Computed values

MgLiVO4 (space group Cmcm), at 2.5 GPa by HSE06 (remark: without LO-TO splitting) → highest-frequency Γ mode without LO–TO splitting 954 cm^-1